## Y2ZnGa8 (space group P4/mmm)
DFT-r2SCAN results
plasma frequency: 5.69 eV
rms Fermi velocity: 8.20 ×10⁵ m/s
resistivity times mean free path: 13.4 ×10⁻¹⁶ Ω m²
lowest plasma frequency: 4.96 eV
highest plasma frequency: 6.02 eV
resistivity times mean free path along best axis: 12.4 ×10⁻¹⁶ Ω m²

## Hf2Ru5SiB2 (space group P4/mbm)
DFT-r2SCAN results
plasma frequency: 3.44 eV
rms Fermi velocity: 4.02 ×10⁵ m/s
resistivity times mean free path: 19.2 ×10⁻¹⁶ Ω m²
lowest plasma frequency: 2.23 eV
highest plasma frequency: 5.05 eV
resistivity times mean free path along best axis: 10.0 ×10⁻¹⁶ Ω m²

## PdAgGa3 (space group C2/m)
DFT-r2SCAN results
plasma frequency: 5.30 eV
rms Fermi velocity: 8.23 ×10⁵ m/s
resistivity times mean free path: 15.2 ×10⁻¹⁶ Ω m²
lowest plasma frequency: 4.41 eV
highest plasma frequency: 5.77 eV
resistivity times mean free path along best axis: 12.6 ×10⁻¹⁶ Ω m²

## Ca3RhAl3Si2 (space group P-62m)
DFT-r2SCAN results
plasma frequency: 3.68 eV
rms Fermi velocity: 3.72 ×10⁵ m/s
resistivity times mean free path: 16.7 ×10⁻¹⁶ Ω m²
lowest plasma frequency: 2.82 eV
highest plasma frequency: 4.04 eV
resistivity times mean free path along best axis: 14.8 ×10⁻¹⁶ Ω m²